Computed values

[r2SCAN+rVV10//rev-vdW-DF2] decomposition of surface-bound SiH3OC(CH3)(CHC(CH3)(O)) to adsorbed acetylacetonate and adsorbed SiH3 on copper (111), acac: acetylacetonate (remark: the same calculation in rev-vdW-DF2 missed its lab check; a lower, chelated state may have been missed; it probably has a faster way to split): activation barrier from the adsorbed reactant = 0.50 eV
[ωB97M-V//ωB97X-D3(BJ)] gas-phase reaction Co(SiH3)(CO)4⁻ → Co(CO)4 + SiH3⁻ (remark: not checked against measurements; the double hybrid and the other functionals disagree): dissociation energy at 0 K = 1.65 eV
[scalar-relativistic r2SCAN] Ag + Cs system (two neutral atoms in free space), lowest-lying state found, taken as positive with the positive pole at Cs: dipole moment (0.8 Å apart) = 0.12 D, dipole moment (0.9 Å apart) = -1.09 D, dipole moment (1 Å apart) = 2.23 D, dipole moment (1.1 Å apart) = 3.91 D, dipole moment (1.2 Å apart) = 4.85 D, dipole moment (1.3 Å apart) = 5.42 D
[PBEsol on r2SCAN+rVV10 geometries] Rh/o-Hf0.5Zr0.5O2/Rh stack in short circuit ((001)-oriented Pca2_1 film, (110)-oriented metal), 8 cation planes thick, ordered alloy, fcc Rh strained to fit the film, abrupt single-domain model, polarization counted from cubic fluorite, polarized from bottom to top, with one O vacancy in the outermost layer at the top interface, one per 79 Å², neutral cell (remark: not checked against measurements): vacancy formation energy (relative to O2 at 0 K, uncorrected) = 3.69 eV
[r2SCAN-D4//ωB97X-D3(BJ)] RuI⁺ formation from gas-phase RuOI (e⁻ + RuOI → RuI⁺ + O + 2e⁻) (remark: not checked against measurements; a ground state's spin is unsure): thermochemical threshold energy at 0 K = 12.87 eV
[r2SCAN+rVV10] 2×1 reconstruction of Si(100) with one OH and one H coadsorbed on each dimer and OH at the same end of every dimer in a row, reaction Si-H* + MoO2Cl2 → Si-(MoO2Cl2·H)*, supercell area of 1.18 nm²: length of the new H-Mo bond in the product = 1.69 Å, length of the new O-Si bond in the product = 1.67 Å
[r2SCAN+rVV10] methylated amorphous SiO2 (a model of SiOCH), with 2.8 Si-CH3 and 1.4 OH per nm², reaction Ru(tmm)(CO)3 → Ru(tmm)(CO)2* + CO (Ru(tmm)(CO)3 = tricarbonyl(trimethylenemethane)ruthenium) at a full inhibitor layer of (dimethylamino)dimethyl(octyl)silane (bound by SiMe2(nOct)(NMe2) + H* → SiC10H23* + C2H7N; 0.7 per nm²), 1.45 nm² cell (remark: not checked against measurements; one patch of a glass that a learned potential made; the slab may have a lower form): transition-state energy (relative to the separated reactants) = 1.43 eV, activation barrier (from the adsorbed state) = 1.96 eV, shift of the transition-state energy by the inhibitor (inhibited less uninhibited surface, each at its best site) = 0.23 eV, reaction energy (from the separated reactants to the adsorbed products) = 1.11 eV, reaction energy (from the separated reactants to the separated products) = 1.33 eV
[scalar-relativistic r2SCAN] Pd + Sb system (two neutral atoms in free space), classical trajectories on the repulsive branch of the lowest potential curve found, at the stated c.m. energy (remark: not checked against measurements): momentum-transfer cross section (at 100 eV) = 5.32 Å², momentum-transfer cross section (at 300 eV) = 3.50 Å², momentum-transfer cross section (at 1000 eV) = 1.96 Å², momentum-transfer cross section (at 3000 eV) = 1.07 Å²
[r2SCAN+rVV10] polar o-ZrO2 with 3.12% of the cations replaced by Mg and 1.56% of the O sites left vacant as compensation, single-domain (111) epitaxial film at +3% in-plane biaxial strain, single Zr31MgO63 SQS, 1 ∥ long axis, 3 ∥ polarization defined relative to the fluorite phase (remark: not checked against measurements; the polar phase is strongly distorted): piezoelectric constant e33 = -1.26 C/m², piezoelectric constant e31 = -2.24 C/m², piezoelectric constant e32 = -2.50 C/m², piezoelectric constant e15 = -0.24 C/m², piezoelectric constant e24 = 1.12 C/m²
[transition-state theory on r2SCAN+rVV10] amorphous HfO2 with 6.7 OH/nm², MoO2Cl2 adsorbed on a full inhibitor layer of aniline (bound by aniline + OH* → C6H6N* + H2O; 4.2 per nm²), supercell area of 1.19 nm² (remark: not checked against measurements; one patch of a glass that a learned potential made; with estimated vibrations): log10 of the rate constant of molecular desorption in s⁻¹ (250 °C) = 12.8
[r2SCAN-D4//ωB97X-D3(BJ)] intermediate of the gas-phase ligand exchange Ir(EtCp)(chd) + AlCl3 → Ir(chd)Cl + Al(EtCp)Cl2, singlet, with both the old and the new bonds; chd: 1,3-cyclohexadiene (remark: not checked against measurements): enthalpy at 298 K relative to the separated reactants = -15.4 kJ/mol
[r2SCAN+rVV10] XeF2 adsorbed on hydroxylated rutile SnO2(110), with 4.7 terminal OH and 4.7 bridging OH per nm², coverage 0.78 per nm², intact: shortest hydrogen bond (O-H···F, from the surface's H to the acceptor) = 1.94 Å, largest change in Xe-F bond length on adsorption = 0.014 Å
[a mean-field microkinetic model on rev-vdW-DF2 (worse than guessing on published processes)] Ru(dmbd)(CO)3/H2 thermal ALD process for Ru on Ru(10-15), doses: 10 Pa for 2 s then 100 Pa for 10 s, with 5 s purges, dmbd: 2,3-dimethylbutadiene (remark: this model missed its lab check; every site acts as a step edge in the model; the model has no sink for the precursor's carbon, so any that stays limits growth; no growth of Ru, with solid C favoured; that may be false, as this functional puts deposition too far uphill): net Ru growth per cycle (200 °C) = 0.11 atoms/nm²
[r2SCAN+rVV10] monoclinic (P21/c) HfO2 with In on 6.25% of the cation sites and compensating vacancies on 1.56% of the O sites, clamped to the polar phase's (001) plane at 0% biaxial strain, in its own lowest orientation, one quasi-random Hf30In2O63 cell (remark: not checked against measurements): computed band gap (counting any defect levels) = 3.84 eV
[transition-state theory on ωB97M-V//r2SCAN+rVV10] model native oxide of W: a-WO3, 4.1 OH nm⁻², reaction O-H* + MoO2Cl2 → O-MoO2Cl* + HCl at a full inhibitor layer of acetic acid (bound by AcOH + OH* → C2H3O2* + H2O; 3.4 per nm²), less one molecule per cell,, in-plane cell area 1.46 nm², pressure of the gas 10 Pa (remark: not checked against measurements; one patch of a glass that a learned potential made; with estimated vibrations): Arrhenius activation energy of the reaction from the adsorbed state (400 °C) = 0.91 eV, log10 of the rate constant of the reaction from the adsorbed state in s⁻¹ (400 °C) = 6.4, log10 of the reverse rate constant in s⁻¹ (400 °C) = 10.2, log10 of the reaction probability per collision (400 °C) = -5.1
[r²SCAN] monoclinic gallium oxide, lithium–hydrogen defect pair (Li_{Ga}–H_{i}), charge +1, at a 4-fold site of Ga, Cs symmetry, atom: the defect's H, with 1 O as neighbours (remark: further local modes may be missing): single-atom (Einstein) wavenumber (stiffest axis, with all other atoms held) = 3551 cm-1, single-atom (Einstein) wavenumber (middle axis, with all other atoms held) = 847 cm-1, single-atom (Einstein) wavenumber (softest axis, with all other atoms held) = 685 cm-1